C3H5AuClN (space group P21/m)
functional: HLE17
remark: doubtful
electron band mass: 2.69 m_0

CO2-I
functional: SCAN+rVV10
electron band mass: 0.70 m_0

MgS (space group P63mc)
functional: PBEsol
electron band mass: 0.25 m_0

Sr4PbSe5 (space group I4/mmm)
functional: PBEsol
electron band mass: 0.18 m_0

Ta2Se5 (space group Pmmn), -1% biaxial strain in the (001) plane
functional: HSE06+D3
electron band mass: 0.55 m_0

Cd5ZnSTe5 (space group P3m1)
functional: r2SCAN
electron band mass: 0.12 m_0

CSe2 (space group P42/mnm)
functional: LDA
electron band mass: 0.64 m_0

eriochalcite (H4CuO2Cl2), under an applied pressure of 2.5 GPa
functional: rev-vdW-DF2
remark: doubtful
electron band mass: 1.85 m_0

ScAl4N5 (space group Immm)
functional: PBEsol
electron band mass: 0.49 m_0

C3Cl3BrN2S3 (space group P21/m)
functional: LDA
electron band mass: 3.61 m_0

Cd5S2Se2Te (space group P1)
functional: r2SCAN
remark: doubtful: the gap is so narrow that the bands may be inverted
electron band mass: 0.35 m_0

C6H6N2OSe2 (space group P21), keeping the C6H6N2OS2 lattice
functional: rVV10
remark: doubtful
electron band mass: 3.84 m_0

O1-NiO2 (space group P-3m1), +1.5% uniaxial strain along [0001]
functional: HSE06+D3
electron band mass: 0.87 m_0

Sn3Ge3Cl16 (space group P1), +3% uniaxial strain along [100]
functional: r²SCAN+rVV10
electron band mass: 1.40 m_0

Cs3KRb2O6 (space group Imm2), ε_biax = +1.2% in the (001) plane
functional: r2SCAN
electron band mass: 0.62 m_0

AgBGe4N4 (space group P-43m)
functional: PBEsol
electron band mass: 0.55 m_0